Formula; System; Theory; Remark; Bond dissociation energy at 0 K [eV]
HOCO → CO2 + H (gas phase); parent molecule: hydroxyformyl radical; PBE0-D3(BJ)//ωB97X-D3(BJ); not checked against measurements; -0.01
gas-phase dissociation ZnMe(iPr) → Zn(iPr) + CH3; -; r²SCAN-D4//ωB97X-D3(BJ); not checked against measurements; 2.77
the gas-phase dissociation SiBr3 → SiBr2 + Br; -; r²SCAN-D4//ωB97X-D3(BJ); not checked against measurements; 2.49
the gas-phase dissociation NiF3 → NiF2 + F; -; CCSD(T)//ωB97X-D3(BJ); not checked against measurements; 1.75
reaction Zr(GeH3)Cl3(g) → ZrCl3(g) + GeH3(g); -; r²SCAN-D4//ωB97X-D3(BJ); not checked against measurements; 2.28
gas-phase dissociation PH2(NEt2) → PH2 + NEt2; -; r²SCAN-D4//ωB97X-D3(BJ); not checked against measurements; 2.41
the gas-phase dissociation HfCp(OMe)2 → Hf(OMe)2 + Cp; -; ωB97M-V//ωB97X-D3(BJ); not checked against measurements; 4.08
gas-phase dissociation V(vinyl)Cl3 → V(vinyl)Cl2 + Cl; -; PBE0-D3(BJ)//ωB97X-D3(BJ); not checked against measurements; 3.21
gas-phase dissociation Mo(CO)5(PMe3) → Mo(CO)4(PMe3) + CO; -; r²SCAN-D4//ωB97X-D3(BJ); not checked against measurements; 1.82
reaction TeCl(SH)(g) → TeCl(g) + SH(g); -; ωB97M-V//ωB97X-D3(BJ); not checked against measurements; 2.18
gas-phase dissociation PH2Me → PH2 + CH3; -; ωB97M-V//ωB97X-D3(BJ); not checked against measurements; 3.06
the gas-phase dissociation Si2Cl6 → Si(SiCl3)Cl2 + Cl; -; ωB97M-V//ωB97X-D3(BJ); not checked against measurements; 4.65
gas-phase dissociation MoCl3(OMe) → MoCl3 + OCH3; -; B2GP-PLYP-D3(BJ)//ωB97X-D3(BJ); not checked against measurements; 3.44
CF2ClI → CFClI + F (gas phase); -; B2GP-PLYP-D3(BJ)//ωB97X-D3(BJ); not checked against measurements; 4.69
gas-phase dissociation P2 → P + P; parent molecule: diphosphorus; B2GP-PLYP-D3(BJ)//ωB97X-D3(BJ); not checked against measurements; 4.87
gas-phase dissociation Si(vinyl)3 → Si(vinyl)2 + C2H3; -; r²SCAN-D4//ωB97X-D3(BJ); not checked against measurements; 3.16